Computed values

Formula & Space group & Theory & Result \\
\hline
hexagonal Rb4K2BiSb & P-6m2 & r2SCAN+rVV10 shifted to the HSE06 gap & long-wavelength index of refraction 2.65; electronic dielectric constant 7.02; refractive index at a wavelength of 589 nm 2.70; static electronic birefringence 0.154; birefringence at 589 nm 0.180; photon energy hν at the 1 per micron onset of direct absorption 0.80 eV \\
monoclinic TiNb2S4 & C2/m & r2SCAN meta-GGA & 3d orbital population per Ti atom (occupied states) 2.7; titanium 3d band centre (filled states only, Fermi level at zero) -2.61 eV; 4d orbital population per Nb atom (occupied states) 4.2; niobium 4d band centre (filled states only, Fermi level at zero) -3.06 eV; 3p orbital population per S atom (occupied states) 4.5; sulfur 3p band centre (filled states only, Fermi level at zero) -4.38 eV \\
orthorhombic Pu2OSeBr2 & Pmc21 & HSE06 hybrid DFT & calculated lowest direct bandgap 1.94 eV \\
monoclinic Mn2Se3S & Pm & r2SCAN+rVV10 & elastic modulus c46 -6.0 GPa \\
orthorhombic ZrPtSi & Pnma & r2SCAN meta-GGA & (ρλ)_max (worst transport axis) 174 ×10⁻¹⁶ Ω m² \\
monoclinic CsRh5S8 & C2/m & r2SCAN shifted to the HSE06 gap & refractive index at 589 nm at 22° to the c axis 4.16; n (λ = 589 nm, E at 37° to a) 4.63; b-axis refractive index at 589 nm 5.83 \\
ScMgAu4 & C2/m & r2SCAN meta-GGA & (ρλ)_max (worst transport axis) 14.1 ×10⁻¹⁶ Ω m² \\
monoclinic C16H16Br2O4S2 & C2/c & r2SCAN+rVV10 & conduction-band effective mass along b 5.3 m0; electron effective mass at 5° from [101] 10 m0; electron effective mass at 12° from [10−1] 49 m0 \\
orthorhombic CuCoSiS4 & Imma & r2SCAN meta-GGA & ΔE_f -0.62 eV/atom \\
monoclinic Ba2Zn6GaAl & C2/m & r2SCAN meta-GGA & Drude plasma frequency 3.61 eV; square root of the mean-square Fermi velocity 4.99 ×10⁵ m/s; product of electrical resistivity ρ and carrier mean free path λ 20.4 ×10⁻¹⁶ Ω m²; lowest free-carrier plasma energy 2.48 eV; Drude plasma energy (maximum over directions) 4.18 eV; ρλ product along the best axis 15.7 ×10⁻¹⁶ Ω m² \\
hexagonal Ti6IrBi2 & P-62m & r2SCAN meta-GGA & 6p orbital population per Bi atom (occupied states) 3.8; bismuth 6p band centre (filled states only, Fermi level at zero) -3.80 eV \\
rhombohedral Ba3GeO5 & R3m & r2SCAN shifted to the HSE06 gap & photon energy hν at the 1 per micron onset of direct absorption 4.48 eV; calculated optical absorption onset relative to E_g 0.23 eV; photon energy hν at the 10 per micron onset of direct absorption 5.52 eV; direct absorption coefficient at 589 nm 0.00 per μm; ideal PCE at 0.5 μm absorber thickness (direct transitions only) 0.0 % \\